Calculated properties

wz-ZnO, (0001)-oriented film, -2% biaxial strain
functional: r²SCAN+rVV10
mean Bader charge of Zn: 1.29 e
mean Bader charge of O: -1.29 e